Task: estimate the PET-OMat-S (machine-learned potential) result for HfTiAgCu (P4mm).
Answer: volume 17.0 Å³ per atom

Task: estimate the DFT (r2SCAN) result for BeCu2BrCl3 (Cm) (-1.6% biaxial strain in the (010) plane).
Answer: volume 20.7 Å³ per atom